DFT results

[HISS] a Ge vacancy near the interface of SiO2 on Si0.75Ge0.25(110) strained to Si, 2.9 Å into the Si0.75Ge0.25 from interface 1, at a site bonded to 1 Ge + 3 Si (remark: one site in one model; one charge is only metastable; the defect moves or rebonds away from this site; not converged with the cell's size; the same calculation in HSE06 missed its lab check): transition level above valence band of Si0.75Ge0.25 (+2/0) = -0.03 eV, transition level above valence band of Si0.75Ge0.25 (-2/-3) = 1.62 eV